Calculated properties

formula; space group; case; method; remark; result; expt.
gallium sesquioxide; Cc; -; HSE06 hybrid DFT; -; "computed lowest direct bandgap 3.97 eV; density 4.41 g cm⁻³; decomposition energy ΔEd (compound minus competing phases) 95 meV atom⁻¹"; "Ga2O3 (alpha, R-3c): density = 6.44 g/cm³; Ga2O3 (β, monoclinic, C2/m): smallest direct gap = 4.76 eV"
Th₂SnN₂; I4/mmm; -; r2SCAN meta-GGA; -; "density 8.62 g cm⁻³; decomposition energy ΔEd (compound minus competing phases) 7 meV atom⁻¹; cohesive energy Ec 6.49 eV atom⁻¹; DOS at the Fermi level 0.50 per eV per atom"; -
Ge₂Te₃; P-31m; -; vdW-DF-cx; -; formation energy per atom 0.0 eV atom⁻¹; -
K₆MgH₈; Fm-3m; -; r2SCAN meta-GGA; the crystal is unstable; decomposition energy per H₂ released 0.84 eV per molecule; -
HfSbTe; Immm; -; r2SCAN+rVV10; -; B0 85 GPa; -
LaMg₂Ni₉; R-3m; (10-11) facet; r2SCAN meta-GGA; -; E_vac − EF 3.2 eV; -
chalcopyrite copper aluminium ditelluride; -; (110) facet; r2SCAN+rVV10; -; specific surface energy 0.5 J/m²; -
T2-MgAl₂C₂; P-3m1; -; AFQMC on cohesion (with the RPA's size correction); -; "cohesive energy from auxiliary-field quantum Monte Carlo 4.952 eV atom⁻¹; correlation fraction of the cohesive energy (E_coh^corr/E_coh) 34 %"; -
Y2SiSe; I41/amd; (100) surface; r2SCAN+rVV10; -; E_vac − EF 3.8 eV; -
TiV₅; P-1; (10-1) facet; r2SCAN meta-GGA; -; specific surface energy 2.4 J/m²; -
Cu₄TiS₄; I-42m; -; r2SCAN+rVV10; -; net magnetic moment μ 0.0 Bohr magnetons per atom; -
WTc₂Si; Fm-3m; -; r2SCAN meta-GGA; -; average volume per atom 14 Å³ per atom; -
Ti₅TaOs₄; R-3m; (10-11) facet; r2SCAN meta-GGA; -; specific surface energy 3.0 J/m²; -
barium tritelluride; P-42₁m; -; r2SCAN+rVV10; -; computed band gap 1.1 eV; -
BiInS₂; P2₁/m; (100) facet; r2SCAN meta-GGA; -; E_vac − EF 4.7 eV; -
antimony monoiodide; C2/m; (60-1) facet; r2SCAN+rVV10; -; specific surface energy 0.1 J/m²; -
potassium tetrafluoroindate; Cmcm; -; HSE06 hybrid DFT; -; computed lowest direct bandgap 6.77 eV; -
half-Heusler ZrRhSb; -; -; r2SCAN meta-GGA; -; "density 8.41 g cm⁻³; decomposition energy ΔEd (compound minus competing phases) -315 meV atom⁻¹; cohesive energy Ec 5.70 eV atom⁻¹"; -
Fe₆Ge₅; C2/m; -; r2SCAN meta-GGA; -; net magnetic moment μ 1.1 Bohr magnetons per atom; -
Mg3TeO6; R-3; (11-20) surface; r2SCAN meta-GGA; -; ionization potential (IP) 5.8 eV; -
Mn₃FeS₆; R-3; -; derived from the RPA on formation and cohesion (on r2SCAN's orbitals); -; −ΔHf per unit mass (RPA) 1.732 kJ/g; -
HfMoSb₄; Cm; -; r2SCAN+rVV10; -; average volume per atom 23 Å³ per atom; -
GeSeS; I2₁2₁2₁; -; HSE06 hybrid DFT; -; computed lowest direct bandgap 3.00 eV; -
MgZrO3; R3c; -; HSE06 hybrid DFT; -; computed band gap 6.5 eV; -